Cu5Sb (C2/m), bismuth atom occupying an antimony lattice site, 1 in 6; DFT-PBEsol; density of states within about 0.4 eV of the Fermi level 0.287 states/eV per atom
Zn2Ni6C (P4/mmm), nitrogen atom occupying a carbon lattice site, 1 in 4; DFT-HSE06; density of states within about 0.4 eV of the Fermi level 0.285 states/eV per atom
GaTa2C MAX phase, bismuth atom occupying a tantalum lattice site, 1 in 16; DFT-PBEsol; density of states within about 0.4 eV of the Fermi level 0.361 states/eV per atom
SmLu3S8 (P1); DFT-PBEsol; density of states within about 0.4 eV of the Fermi level 0.632 states/eV per atom; spin polarisation near the Fermi level 86.14 %; largest spin moment on one atom 5.221 μB; energy of mixing from LuS2 and SmS2 in the P21/c structure 4.271 meV/atom
Ni2CoW (I-4m2), neutral nickel-on-tungsten antisite, 32-atom cell; DFT-r2SCAN; density of states within about 0.4 eV of the Fermi level 0.944 states/eV per atom
Co3Zr2Si5 (C2/c), germanium atom occupying a silicon lattice site (site 1 of 3), 1 in 20; DFT-r2SCAN; density of states within about 0.4 eV of the Fermi level 0.295 states/eV per atom; spin polarisation near the Fermi level 0.68 %; net spin moment of the cell 1.487 μB; largest spin moment on one atom 0.486 μB
TaNbCo4Al2 (P4/mmm); DFT (LDA); density of states within about 0.4 eV of the Fermi level 0.719 states/eV per atom; spin polarisation near the Fermi level -2.45 %; largest spin moment on one atom 0.820 μB; magnetocrystalline anisotropy (positive for an easy axis) 0.016 meV/atom; magnetocrystalline anisotropy per volume (positive for an easy axis) 0.195 MJ/m³; orbital moment of the most magnetic element 0.044 μB
Pb3InRu2 (Fmmm); optB86b-vdW; density of states within about 0.4 eV of the Fermi level 0.851 states/eV per atom
Ag3Sc2 (I4/mmm), copper atom occupying a silver lattice site (next to 9 Ag and 5 Sc), 1 in 15; optB88-vdW; density of states within about 0.4 eV of the Fermi level 0.736 states/eV per atom
Co12MoNbTa2 (C2), neutral cobalt monovacancy (site 3 of 6), 32-atom cell; DFT-r2SCAN; density of states within about 0.4 eV of the Fermi level 0.889 states/eV per atom
Ta2Pd9Te (P4/mmm), neutral Pd-on-Ta antisite, 24-atom cell; MS-B86bl (remark: doubtful); density of states within about 0.4 eV of the Fermi level 0.505 states/eV per atom
La2Rh4ZnGe3 (P-4m2), neutral Rh-on-Ge antisite (5-fold site), 30-atom cell; DFT-r2SCAN; density of states within about 0.4 eV of the Fermi level 0.566 states/eV per atom